Compound	Symmetry	System	Method	Result
Sr₃PbSe₄	Pm3̄m, #221	face: (1 0 0), atoms: as cut	a search for surface states (r2SCAN+rVV10)	calculated surface band gap 1.42 eV
Ti₅In₂B₈	P3̄m1, #164	-	r²SCAN	total magnetic moment per atom 0.00 μB/atom
Cs₄NiPtAs₄	C2/m, #12	-	r²SCAN	E_f -0.60 eV per atom
NaNb₂O₄	Pmmn, #59	-	r²SCAN	E_f -2.56 eV per atom